DFT results

BLYP gives BaSrBiSbO6 (space group Cm) (remark: doubtful: it includes the strain energy of another functional's geometry) a mixing enthalpy with respect to C2/m Ba2BiSbO6 and C2/m Sr2BiSbO6 of 7.538 meV per atom.